[DFT (r2SCAN)] monoclinic Al2 In1 N4 Y1 (Cm, no. 8): electron effective mass = 0.24 m0